Computed values

| compound | space group | system | method | remark | result |
|---|---|---|---|---|---|
| orthorhombic antimony sulfide | - | biaxially strained by +3% in the (001) plane | PET-OMat-S+D3(BJ) (machine-learned potential) | - | lowest optical phonon at the zone centre (negative if imaginary) 15.87 cm⁻¹ |
| InY$_{3}$O | Pm-3m, cubic | - | GGA-PBEsol | - | bulk modulus 90 GPa |
| FeLa$_{3}$Sb | P4mm, tetragonal | - | HSEsol | without LO-TO splitting | highest zone-center phonon 202 cm⁻¹ |
| ordered Mo$_{2.5}$W$_{0.5}$Co | P-4m2, tetragonal | - | GGA-PBEsol | - | density of states within about 0.4 eV of the Fermi level 1.123 states/eV per atom; spin polarisation near the Fermi level -14.88 %; shear modulus (Hill average) 124.3 GPa; Young's modulus (Hill average) 324.2 GPa; highest zone-centre vibration of the computed cell 311.2 cm⁻¹; largest spin moment on one atom 0.953 μB |
| Au$_{2}$MgCa | P4/mmm, tetragonal | [100]–[001] shear strain: +3.6% | HISS | without LO-TO splitting | highest zone-center phonon 234 cm⁻¹ |
| ScYN$_{2}$ | Pmmn, orthorhombic | biaxially strained by -0.75% in the (001) plane | PET-OMat-S+D3(BJ) (machine-learned potential) | - | lowest optical phonon at the zone centre (negative if imaginary) 154.2 cm⁻¹ |
| hafnium diphosphide (HfP$_{2}$) | P6/mmm, hexagonal | - | rev-vdW-DF2 | - | lowest optical phonon at the zone centre (negative if imaginary) 88.84 cm⁻¹ |
| AlYF$_{6}$ | Fm-3m, cubic | - | AM05 | - | theoretical smallest direct gap 7.612 eV |